Calculated properties

We ran HSE06 at r2SCAN's lattice on P_Te-Ag_Cd in sphalerite-type CdTe (charge -1, C3v symmetry) and found that its P–Ag bond length at the defect (64-site supercell, single k-point) is 2.600 Å.